DFT results

Within r²SCAN+rVV10 with HSE06 band edges, H_i in tetragonal AgIn2PSe2 in I-4m2 (growth conditions giving the lowest defect formation energy) is found to have a formation energy (charge +1, Fermi level at VBM) of 0.79 eV, a formation energy (charge 0, Fermi level at VBM) of 1.64 eV and a formation energy (charge -1, Fermi level at VBM) of 2.81 eV.
the orthorhombic ordered InAs0.75P0.25(100) surface in Pmm2 (top layer In2AsP, then In2As2 and, on the other side, top layer In2As2, then In2AsP) was studied in r²SCAN+rVV10, where its averaged surface energy E_surf equals 0.72 J/m2 and its azimuthally averaged mean surface stress (tensile > 0) equals 0.5 N/m.
Within r2SCAN, the monoclinic Zr4N3(31-1) surface in C2/m (top layer Zr4N3, then Zr4N3) is found to have a γ_surf of 1.62 J/m2.
Within r2SCAN, the monoclinic Dy2Al3Si2(001) surface in C2/m (top layer Si, then Dy) is found to have a scalar surface stress ½ Tr f (positive if tensile) of 2.3 N/m.
Within r2SCAN, the tetragonal ScRh4In3(100) surface in I4/mmm (top layer ScRh4In3, then ScRh4In3) is found to have a work function Φ of 4.54 eV.
orthorhombic YMoB4 in Pbam was studied in r²SCAN with HSE06 band edges, where its p-type doping limit above the VBM equals -1.43 eV and its depth of the n-type pinning level below E_C equals -1.10 eV.
The Ga_Zr-Si_Zr associate in baddeleyite (zirconia) was studied in HSE06 (remark: some electrons of Ga_Zr–Si_Zr(-3) may be the host's own; the host may rearrange around Ga_Zr–Si_Zr(-3); shallow levels aren't counted), where its minimum stable defect charge q equals -3 e.
The In_Cd-P_Te associate in cubic cadmium telluride was studied in r2SCAN, where its minimum energy found with respect to the nearest pair for charge 0 and defect–defect distance 5.44 Å equals 0.29 eV.
the full-Heusler Co2FeGe(111) surface (top layer half a layer of Ge, then Co) was studied in r2SCAN, where its local moment on the cobalt atoms nearest the surface equals 1.73 μ_B and its local moment on the iron atoms nearest the surface equals 3.05 μ_B.
N_O in triclinic BaCa2Si3O9 in P-1 (2i position, fractional coordinates 0.14, 0.86, 0.35) was studied in DD-RSH-CAM, where its acceptor level (−/0) above E_v equals 3.76 eV and its acceptor level (−/0) below E_c equals 4.93 eV.
Within HSE06, the cubic ScRhZn4(100) surface in F-43m (top layer 2 Zn, then Sc, from the bulk band edges) is found to have an ionization potential of 4.26 eV.
Within HSE06, Cu on Tb's site in Tb3CuSnS7 in P63 (remark: further charges may be stable; 4f levels left out) is found to have an acceptor level (−/0) above E_v of 0.38 eV, an acceptor level (−/0) below E_c of 2.18 eV, a double acceptor level (2−/−) above E_v of 1.13 eV, a double acceptor level (2−/−) below E_c of 1.43 eV, a transition level (4−/2−) above E_v of 2.44 eV and a transition level (4−/2−) below E_c of 0.13 eV.
F on O's site next to La on Al's site in α-Al2O3 in R-3c was studied in HSE06 (remark: the host may rearrange around F_O–La_Al(+3)), where its total magnetic moment in charge state +3 equals 2 μ_B.
Within r²SCAN with HSE06 band edges, S_F in monoclinic Ca5(BO3)3F in Cm (growth conditions giving the lowest defect formation energy) is found to have a defect formation energy with E_F halfway between the VBM and CBM of 1.45 eV.
Within HSE06, Cl on O's site next to Si on Zn's site in wurtzite ZnO in P63mc is found to have a total magnetic moment in charge state +3 of 0 μ_B.
Within r²SCAN+rVV10, the triclinic C24H28Nd2O26(001) surface in P-1 (top layer O, then H and HO) is found to have a γ_surf of 0.47 J/m2.